Simulation summary

At the GGA-PBEsol level, tetragonal ordered Ba₀.₅Sr₀.₅TiO₃ (P4/mmm) (1 + 1 superlattice) shows a volume of 12.2 Å³ per atom. At the r²SCAN level, tetragonal ordered MgSe₀.₅S₀.₅ (P4/mmm) (3 + 3 superlattice) shows a volume of 19.0 Å³ per atom.